When tetragonal ordered MnCoNiIn0.5Ga0.5 in P-4m2, no. 115 is calculated with r2SCAN meta-GGA, the field gradient Vzz (Ga) is 0.50 ×10²¹ V/m², the field gradient's asymmetry (Ga) is 0.00, the quadrupole coupling size (Ga) is 2.06 MHz and the highest NQR line (Ga) is 1.03 MHz. We ran HSE06 hybrid DFT on hexagonal AuC2Li in P-6m2, no. 187 and found that its theoretical band gap is 2.12 eV. We ran r2SCAN+rVV10 on tetragonal SbSe4Sr3 in I4/mmm, no. 139 and found that its states at the Fermi level per eV per atom of its element (Sr 4d) is 0.006, its states at the Fermi level per eV per atom of its element (Sb 5s) is 0.017, its states at the Fermi level per eV per atom of its element (Sb 5p) is 0.58 and its states at the Fermi level per eV per atom of its element (Se 4p) is 0.048. When orthorhombic BiCaNO5 in Imm2, no. 44 is calculated with HSE06 hybrid DFT, the theoretical band gap is 3.70 eV. We ran r2SCAN+rVV10 on monoclinic Na2PbTe4U in P2/m, no. 10 and found that its formation energy is -0.96 eV/atom. We ran r2SCAN meta-GGA on orthorhombic Au5Ca6In in Cmmm, no. 65 and found that its states at Fermi level with spin-orbit coupling is 0.50 per eV per atom. We ran r2SCAN+rVV10 on orthorhombic CuPRb2S4 in Fddd, no. 70 and found that its mean Bader charge (Rb) is 0.84 e, its mean Bader charge (Cu) is 0.47 e, its mean Bader charge (P) is 1.53 e and its mean Bader charge (S) is -0.92 e. We ran r2SCAN meta-GGA on tetragonal Cu3NiSn4Sr2 in P-4m2, no. 115 and found that its states at Fermi level with spin-orbit coupling is 0.44 per eV per atom. When rhombohedral F6RbSe in R-3m, no. 166 is calculated with HSE06 hybrid DFT, the theoretical least direct gap is 1.75 eV. When SrMg3SiN4 in I41/a is calculated with r2SCAN meta-GGA, the distance to the next valence band is 0.00 eV. We ran r2SCAN+rVV10 on monoclinic Br8Cs3CuTl3 in C2/m, no. 12 and found that its distance to the next valence band of its spin is 0.01 eV. We ran HSE06 hybrid DFT on tetragonal BiHMgSr in P4/nmm, no. 129 and found that its theoretical least direct gap is 1.45 eV, its theoretical band gap with spin-orbit coupling is 0.41 eV and its theoretical least direct gap with spin-orbit coupling is 0.86 eV. We ran r2SCAN+rVV10 on Ba8NiAu2 in C2/m and found that its mean Bader basin volume (Ba) is 51.1 Å³, its mean Bader basin volume (Ni) is 38.8 Å³ and its mean Bader basin volume (Au) is 47.4 Å³. When triclinic Ac5Np2O12 in P1, no. 1 is calculated with r2SCAN+U, the nearest neighbours (Np–O) is 2.05 Å and the nearest neighbours (Ac–O) is 2.52 Å. We ran r2SCAN shifted to the HSE06 gap on cubic F6Fr2Tc in Fm-3m, no. 225 and found that its onset of direct absorption at 10 per μm is 7.51 eV, its direct absorption at 589 nm is 0.00 per μm and its efficiency of an ideal solar cell 0.5 μm thick by direct absorption is 0.0 %. When monoclinic BrI2OV in C2/m, no. 12 is calculated with r2SCAN+rVV10, the nearest neighbours (V–O) is 1.78 Å, the nearest neighbours (V–Br) is 2.33 Å and the nearest neighbours (V–I) is 2.63 Å.